First-principles data

* cubic MnPd6Bi (#225): r²SCAN density 11.66 g/cm³, cohesive energy 4.07 eV/atom
* W3O8 (Cmmm): r²SCAN density 8.98 g/cm³, energy above competing phases 54 meV/atom, cohesive energy 6.47 eV/atom, states at Fermi level 0.24 per eV per atom
* orthorhombic Sr3Ag4Ge4 (#71): r²SCAN density 6.23 g/cm³, energy above competing phases 49 meV/atom, cohesive energy 3.36 eV/atom, states at Fermi level 0.39 per eV per atom
* orthorhombic ErSiH (#63): r²SCAN density 7.58 g/cm³, energy above competing phases -33 meV/atom, states at Fermi level 0.13 per eV per atom
* rhombohedral Zn15Ge17O48 (#146), spin polarisation off: r²SCANh density 6.26 g/cm³
* trigonal MnPt2Se6 (#162): r²SCAN+rVV10 density 8.03 g/cm³, energy above competing phases 23 meV/atom, cohesive energy 4.05 eV/atom, states at Fermi level 0.18 per eV per atom
* orthorhombic Ti6Co5Cu (#71): r²SCAN density 6.60 g/cm³, energy above competing phases 27 meV/atom, cohesive energy 4.97 eV/atom, states at Fermi level 0.64 per eV per atom
* Sr16Al24O48Se3Cl (F-43m): r²SCAN density 3.16 g/cm³, energy above competing phases 12 meV/atom, cohesive energy 6.06 eV/atom, states at Fermi level 0.04 per eV per atom
* CaBe2Ge2-type CeNi2As2: r²SCAN density 8.17 g/cm³, energy above competing phases -28 meV/atom, cohesive energy 4.71 eV/atom, states at Fermi level 0.63 per eV per atom
* spinel cadmium aluminum selenide: r²SCAN+rVV10 density 5.05 g/cm³, energy above competing phases 41 meV/atom, cohesive energy 3.71 eV/atom [observed: density 5.13 g/cm³ (spinel, calculated from X-ray cell; phase made at 4.5 GPa and 400 C)]
* monoclinic Ba7Pt5 (#12): r²SCAN+rVV10 density 7.76 g/cm³, energy above competing phases 35 meV/atom, cohesive energy 4.57 eV/atom, states at Fermi level 0.48 per eV per atom
* hexagonal Hf2ZnB2 (#187): r²SCAN density 10.70 g/cm³, energy above competing phases 110 meV/atom, cohesive energy 5.95 eV/atom, states at Fermi level 0.49 per eV per atom
* orthorhombic Sc7SbS5 (#63): r²SCAN density 4.00 g/cm³, energy above competing phases 17 meV/atom, cohesive energy 5.32 eV/atom, states at Fermi level 0.64 per eV per atom
* monoclinic Zn2GaBi5 (#8): r²SCAN+rVV10 density 9.45 g/cm³, energy above competing phases 123 meV/atom, cohesive energy 2.27 eV/atom, states at Fermi level 0.38 per eV per atom
* cubic Rh2CdSn (#225): r²SCAN density 11.12 g/cm³, cohesive energy 4.19 eV/atom, states at Fermi level 0.718 per eV per atom
* Ag8MnGa7O16 (C2/m): r²SCAN density 7.17 g/cm³, energy above competing phases 18 meV/atom, cohesive energy 4.27 eV/atom, states at Fermi level 0.01 per eV per atom
* Y4AgS2 (R-3m): r²SCAN density 5.06 g/cm³, energy above competing phases 98 meV/atom, cohesive energy 4.92 eV/atom, states at Fermi level 0.76 per eV per atom
* monoclinic Ca2Nd2FeNb3O14 (#13): r²SCAN density 5.43 g/cm³, energy above competing phases 29 meV/atom
* FeGe8As7Te20 (Cm): r²SCAN+rVV10 density 6.34 g/cm³, cohesive energy 3.02 eV/atom
* trigonal Gd2PI2 (#164): r²SCAN+rVV10 density 6.37 g/cm³, energy above competing phases -90 meV/atom, cohesive energy 4.74 eV/atom, states at Fermi level 0.34 per eV per atom
* rhombohedral Zn8Al15CrO32 (#166): r²SCANh density 4.71 g/cm³, energy above competing phases 1 meV/atom
* orthorhombic Mo3N2 (#71): r²SCAN+rVV10 density 9.50 g/cm³, energy above competing phases 64 meV/atom, cohesive energy 5.95 eV/atom, states at Fermi level 0.41 per eV per atom
* trigonal Li2TeCl6 (#162): r²SCAN+rVV10 density 2.84 g/cm³, energy above competing phases 9 meV/atom, cohesive energy 2.89 eV/atom
* hexagonal SrMg6In4 (#187): r²SCAN+rVV10 density 4.17 g/cm³, energy above competing phases 22 meV/atom, cohesive energy 2.36 eV/atom, states at Fermi level 0.30 per eV per atom
* orthorhombic NbW5 (#65): revTPSS density 17.57 g/cm³, states at Fermi level 0.39 per eV per atom
* cubic Lu2IrAg (#225): r²SCAN+rVV10 density 13.69 g/cm³, energy above competing phases 6 meV/atom, cohesive energy 5.68 eV/atom, states at Fermi level 0.50 per eV per atom
* monoclinic rubidium niobate (#12): r²SCAN density 4.51 g/cm³, energy above competing phases 15 meV/atom, cohesive energy 5.85 eV/atom
* NdIG (Nd3Fe5O12): r²SCAN+U density 5.94 g/cm³, energy above competing phases 3 meV/atom
* rhombohedral barium titanate: r²SCAN density 5.94 g/cm³, energy above competing phases -41 meV/atom, cohesive energy 6.46 eV/atom [observed: BaTiO3 (tetragonal, P4mm): density 5.9988 g/cm³ (single crystal, 298 K)]
* NaCuHfSe3 (Pnma): r²SCAN density 6.24 g/cm³, energy above competing phases -20 meV/atom, cohesive energy 4.38 eV/atom
* cubic Nb3Mo (#225): r²SCAN density 9.00 g/cm³, energy above competing phases 21 meV/atom, cohesive energy 6.29 eV/atom, states at Fermi level 1.08 per eV per atom
* Hf12O23 (Pmm2), no spin: r²SCAN density 9.25 g/cm³, cohesive energy 7.71 eV/atom